Computed values

| formula | space group | case | theory | remark | result |
|---|---|---|---|---|---|
| fluorinated (-111)-oriented surface of monoclinic-phase HfO2 with fluorine at 18.3 atoms per square nanometre | - | one impact of a neutral 50 eV Xe atom, incident along the normal, on a line that passes 1.14 Å from F 1.0 Å above the top and 1.30 Å from Hf 0.5 Å below the top, slab at 0 K | r2SCAN | not checked against measurements; one trajectory, not a mean | net energy change of the relaxed slab plus any departed species at rest, relative to the pristine slab and the free projectile 3.53 eV |
| wurtzite gallium(III) nitride | - | Li_Ga–O_N pair, charge -1 | r2SCAN | such values missed their lab check | N 1s ΔBE (initial state, defective minus perfect crystal, 2-atom average at 2.5 Å from the defect center) -1.46 eV; N 1s binding energy shift relative to defect-free bulk in the initial-state approximation (single atom 2.6 Å from the defect centre) -1.48 eV; N 1s ΔBE (initial state, defective minus perfect crystal, 2-atom average at 3.7 Å from the defect center) -0.16 eV; N 1s ΔBE (initial state, defective minus perfect crystal, 2-atom average at 4.0 Å from the defect center) -0.17 eV |
| CH3CH2I* → CH2CH2I* + H* on Ir(111) at a MeCp precoverage of 1.9 nm⁻² | - | 1.61 nm² cell | RPBE//rev-vdW-DF2 | the clean surface's cell may differ in width; further bonds break past the saddle | ΔΔE_TS (covered − clean, each vs. gas phase) 0.71 eV |
| SiH4(ads) → SiH3(ads) + H(ads) on HfSi(210) (Si termination, b < c < a setting) | - | - | r2SCAN+rVV10//rev-vdW-DF2 | the same calculation in rev-vdW-DF2 missed its lab check | reaction barrier measured from the adsorbed reactant 0.22 eV; apparent activation energy relative to the gas-phase reactant -1.09 eV |
| In-Ga-O in the amorphous phase (In:Ga at. ratio 1:5) | - | O atom (bonded to 1 In and 2 Ga; 2.52 Å from the defect) at an O vacancy holding one H (charge -1; as H on metal; the missing O was bonded to 1 In and 2 Ga; nearest metals Ga at 1.3 Å, Ga at 1.8 Å, In at 2.4 Å, Ga at 3.1 Å and Ga at 3.6 Å) | r2SCAN | such values missed their lab check; a learned potential made the glass; the structure isn't a minimum in HSE06; it may ionize in a larger cell; metals trap two of the electrons, and in HSE06 such forms are almost never as stable as charge +1 | ¹⁷O quadrupole coupling constant (C_Q) 4.10 MHz; asymmetry parameter η of the electric field gradient tensor 0.54 |
| amorphous indium gallium zinc oxide with an atomic ratio of In:Ga:Zn = 2:3:1 | - | O atom (bonded to 3 Ga; 2.59 Å from the defect) at an O vacancy holding one H (charge +1; as H on metal; the missing O was bonded to 2 In and 2 Ga; nearest metals In at 2.1 Å, Ga at 2.2 Å, Ga at 2.4 Å, In at 2.5 Å and Zn at 2.9 Å) | LAK on r2SCAN geometries | such values missed their lab check; a learned potential made the glass | ¹⁷O quadrupole coupling constant (C_Q) 4.99 MHz |
| bare hexagonal La2O3(0001) | - | Cl atom (in Cl3Si; bonded to Si, and to La of the surface; one of 3 alike) of reacted SiCl4 (split into Cl3Si (on La and O) and Cl (on La)), coverage 0.83 per nm² | r2SCAN ΔSCF on r2SCAN+rVV10 geometries | its lab check passed, but had no case like this; other products may be lower; a little less sure, as it converged slowly | Cl 2p3/2 BE (vs. E_vac of the adsorbate-free surface, one-point calibration to experiment) 205.32 eV |
| Ge dangling bond back-bonded to three Ge atoms, plus added OH, near the HfO2/Ge(001) interface | - | 0.6 Å into the Ge from interface 2, the lower (001) face of Ge against HfO2 | HSE06 | one site in one model; the site was built around H, so may be tight; a lower structure may be missing; the passivant also bonds to other atoms; a nearby site is lower; a lower state of another sort isn't counted; its depth differs with its charge; not checked against measurements | binding energy of OH at the defect relative to a free OH radical (positive if bound), same charge 0 before and after 4.22 eV; ΔE_b (positive if bound) relative to a free OH radical for E_F = E_VBM(Ge) 4.19 eV; binding energy relative to an isolated OH radical (positive if bound), E_F at the middle of the Ge gap 3.85 eV; binding energy (positive if bound) relative to a free OH radical, Fermi level at the CBM of Ge 3.52 eV |
| amorphous indium gallium zinc oxide with an atomic ratio of In:Ga:Zn = 2:1:2 | - | O atom (bonded to 2 In and 2 Zn; 2.92 Å from the defect) at an O vacancy (charge +2; the missing O was bonded to 2 In, 1 Ga and 1 Zn; nearest metals Zn at 2.0 Å, Ga at 2.5 Å, In at 2.6 Å, In at 2.7 Å and Ga at 2.8 Å) | LAK on r2SCAN geometries | such values missed their lab check; a learned potential made the glass | ¹⁷O quadrupole coupling constant (C_Q) -2.06 MHz |
| a-SiOC (9 at.% C, H-free, Si42C10O64 supercell) | - | reaction Si-C + CH3OH → Si-OCH3 + H-C of one molecule with one Si-C bond, at one 2.05 Å bond picked for a low transition state, with the attacked Si bonded to 2 O and 2 C, and the leaving C to 4 Si at angles of 100°, 101° and 113° to the bond | transition-state theory on r2SCAN+rVV10 | not checked against measurements; the glass is a bond-switching model; may be several orders of magnitude too high; no tunnelling or back reaction | log10 of the rate constant in s⁻¹ from the pre-reaction complex at 25 °C -2.1; log10 of the reaction rate per bond in s⁻¹ at 25 °C, in equilibrium with the gas at 1 bar -2.1 |
| Al7BN8 | Cm, #8 | point defect Ni_i, an ordered alloy | r2SCAN | a lower state may be missing | no. of unpaired e⁻ (charge +4) 0.0; no. of unpaired e⁻ (charge +2) 2; no. of unpaired e⁻ (charge +1) 1; no. of unpaired e⁻ (charge 0) 0.0; no. of unpaired e⁻ (charge -1) 1; no. of unpaired e⁻ (charge -2) 0.0 |
| iodine-doped ZnTe (F-43m) with a dopant concentration of 5.6×10²⁰ atoms/cm³ (3.12% of the tellurium replaced) | - | periodic array of neutral dopants, at the undoped r2SCAN+rVV10 lattice, no spin-orbit coupling | HSE06 on r2SCAN geometries | not checked against measurements | penetration of the Fermi level into the rigid conduction band of the undoped host filled with as many electrons 0.616 eV; electronic density of states at E_F from the undoped band structure, rigidly filled with the same number of conduction electrons 3.4e+21 per eV per cm³ |
| HZO | Pc, #7 | La_Zr–Si_Hf pair, polar orthorhombic phase, Hf and Zr in alternate (001) planes, charge -1, C1 symmetry | r2SCAN | - | mean separation of the defect's silicon atom from 4 neighbouring oxygen atoms 1.678 Å; total spin magnetic moment 0 μ_B |
| sinoite (disilicon dinitride oxide) | - | Al_Si–O_N pair, charge +1, spin 1/2, about C1 symmetry, nucleus: Al with 2 O at 1.67 to 1.85 Å and 2 N at 1.78 to 1.90 Å, part of the defect, 1.9 Å from the atom with the most spin | HSE06 | - | quadrupole coupling constant C_Q(²⁷Al) -14.7 MHz; η_Q 0.79; Voronoi atomic spin population ρ -0.005 electrons; integrated s spin density inside the atomic PAW sphere -0.003 electrons; integrated p spin density inside the atomic PAW sphere -0.006 electrons; d-projected spin magnetization within the atom's PAW sphere 0.001 electrons |
| In-doped m-HfO2 (P21/c), 6.25 cat% In, with 1.56% compensating O vacancies | - | clamped to the polar phase's (001) plane at -2% biaxial strain, in its own lowest orientation, one quasi-random Hf30In2O63 cell | LDA | not checked against measurements | calculated band gap (counting any defect levels) 3.36 eV |
| zinc-blende gallium(III) arsenide | F-43m, #216 | Te_As–H_i pair, charge 0, C3v symmetry, local vibrational mode: the 2nd highest of 2, a bend or wag of H across its bond to Ga, 2-fold degenerate | RPBE at r2SCAN's lattice | - | harmonic wavenumber for a supercell of 64 lattice sites with single-k-point sampling 735 1/cm |
| Ga hopping along the Cu/TiN coincidence interface (Cu(111) ∥ TiN(111), N-terminated) | - | matched at 4:3 surface cells, rotated by 30°, TiN strained by -2.4% and -2.4% | PBEsol | the same calculation in r2SCAN missed its lab check; an idealized interface | E(substitutional Ga) − E(most stable Ga state there) 0.00 eV; energy of the Ga_Cu–V_Cu pair relative to the most stable Ga state there 0.31 eV |
| 4H-silicon carbide | P63mc, #186 | V_C–H_i pair, on the hexagonal site of C, net spin 0 μB at charge +3 and 1 μB at charge +2, in a metastable form at charge +3 | r2SCAN | one charge is never the lowest (negative U); such values missed their lab check | reorganization energy in charge state +3, from the optimized geometry of charge state +2 0.61 eV; reorganization energy in charge state +2, from the optimized geometry of charge state +3 0.74 eV |
| polar orthorhombic (Pca21) Hf0.75Zr0.25O2 with Mg on 6.25% of the cation sites and compensating vacancies on 3.12% of the O sites | - | stress-free, one quasi-random Hf23Zr7Mg2O62 cell, single domain, axis 1 the long one and 3 along the polarization as counted from fluorite | r2SCAN+rVV10 | - | electronic (clamped-ion) part of the piezoelectric coefficient e33 0.53 C m⁻²; e33, ionic part -1.38 C m⁻²; C33 at fixed internal atomic coordinates 444 GPa |
| zircon (ZrSiO4) | - | N_O–P_Si pair, charge -1, spin 1/2, about C1 symmetry, nucleus: O with 1 Si at 1.61 Å and 2 Zr at 2.19 to 2.21 Å, 2.21 Å from the atom with the most spin | r2SCAN on HSE06 geometries | this charge is never the stable one; in a test radical the isotropic part was over 25% off the all-electron value | Fermi contact hyperfine coupling a_iso of ¹⁷O 2.24 MHz; electron–nuclear dipolar coupling constant T for ¹⁷O (A∥ = A_iso + 2T) -0.86 MHz |
| the gas-phase protolysis IrCl3 + HN(CH3)2 → Ir(N(CH3)2)Cl2 + HCl | - | - | ωB97X-D3(BJ) | - | transition-state entropy relative to the separated reactants at 298 K and 1 bar for the triplet pathway -167.9 J/(mol K); zero-point energy contribution to the activation enthalpy relative to the separated reactants on the triplet pathway -10.2 kJ mol⁻¹ |
| a shorted capacitor of wurtzite Al0.67Sc0.33N (0001) between Ti-ended TiN(111) electrodes | - | 8 cation planes thick, ordered alloy with zigzag chains of the rarer cation, rock-salt TiN strained to fit the film, abrupt single-domain model, polarized from bottom to top, with one added N atom in the layer of cation plane 3 from the bottom, one per 55 Å², neutral cell, planes counted from the interface that the polarization points away from | r2SCAN+rVV10 | not checked against measurements; the electrode is strained by up to 5.6% | average cation Bader charge in cation layer 1 2.16 e; average cation Bader charge in cation layer 2 2.23 e; average cation Bader charge in cation layer 3 2.23 e; average cation Bader charge in cation layer 4 2.23 e; average cation Bader charge in cation layer 5 2.23 e; average cation Bader charge in cation layer 6 2.23 e |
| cleavage of the Si–N bond in the silicon nitride model cluster Si(OH)3-NHSi(OH)3 by aqueous OH⁻ in the presence of N(CH3)4⁺ | - | 3 further explicit waters, etchant at 1 mol/L, its parts already together, associative path | PBE0-D3(BJ)/SMD//B3LYP-D4 | this method missed its lab check | ΔG of the reactant complex vs. separated reactants (25 °C) -32.3 kJ mol⁻¹; first transition-state free energy with respect to infinitely separated reactants (silicon–oxygen bond formation and hydrogen transfer, 25 °C) 13.2 kJ mol⁻¹; free energy of intermediate 1 (adduct) at 25 °C with respect to the separated reactants 3.7 kJ mol⁻¹; Gibbs free energy of the second transition state (H transfer) relative to the separated reactants at 25 °C 21.4 kJ mol⁻¹; relative free energy at 25 °C of the adduct formed as the second intermediate, with the sum of the isolated reactants set to zero -24.1 kJ mol⁻¹; Gibbs energy ΔG of the Si–N bond-breaking transition state TS3 at 25 °C referenced to infinitely separated reactants -16.5 kJ mol⁻¹ |
| Ag | Fm-3m | Mg on Ag's site at the 1/2⟨110⟩ edge dislocation, Burgers vector 1/2⟨110⟩, line along ⟨112⟩, glide plane (111), one defect per 9.9 Å of line | PBEsol | - | Mg nearest-neighbour distance in bulk 2.87 Å; Löwdin partial charge of Mg in bulk material 0.94 e |